Simulation summary

## zinc-blende cadmium(II) selenide (space group F-43m)
DFT (PBEsol) results
remark: doubtful
α_V/3 (300 K): 3.600 10⁻⁶/K
observed: CdSe (P63mc): linear thermal expansion coefficient 3.8 10⁻⁶/K (300 K)